Simulation summary

r2SCAN run on ilmenite-type LiTaO3 in R-3 finished: E_form = -2.89 eV per atom [experimental value: LiTaO3 (hexagonal, R3c): formation enthalpy -1419.2 kJ/mol (298 K)]
PBE run on rhombohedral Li₃Pt₂ (011̄2) surface in No. 166 finished: WF = 3.16 eV
r2SCAN run on rhombohedral Al₂Mo₃O₁₂ in No. 148 finished: mass per unit volume = 3.30 g cm⁻³, energy relative to competing phases = -27 meV per atom, cohesion energy = 5.88 eV per atom
r2SCAN run on monoclinic NiRh₂Te₄ in No. 12 finished: maximum on-site magnetic moment = 0.54 μB, spontaneous magnetization = 0.00 T, magnitude of the spin polarization at the Fermi level = 0.0 %, energy of the lowest non-ferromagnetic order relative to the ferromagnetic state = -10 meV per magnetic atom
r2SCAN run on Tl2ZnSiO4 in R3 finished: magnetic moment = 0.00 μB per atom
r2SCAN+rVV10 run on hexagonal Bi₂Ge₆O₁₅ in No. 176 finished: stabilisation energy of the self-trapped hole relative to the delocalised hole = 0.65 eV, energy of the self-trapped hole level above the valence band maximum = 2.44 eV
PBE run on GaInAs₂/AlGa₃As₂Sb₂ heterostructure with a cation-first interface and +0% strain in AlGa₃As₂Sb₂ (remark: positive if it keeps its carrier in the second material) finished: offset between the valence band maxima = 0.214 eV, CBO = -0.432 eV
HSE06 run on cubic LiSrF₃ in No. 221 finished: calculated bandgap = 9.51 eV